First-principles data

## Cu2MnAlSe4 (I-42m)
r2SCAN results
site moments (Cu): -0.17 μB
site moments (Mn): 4.14 μB
site moments (Se): -0.05 μB

## RuScSi2Y (I-4m2, #119)
r2SCAN results
bulk modulus: 126 GPa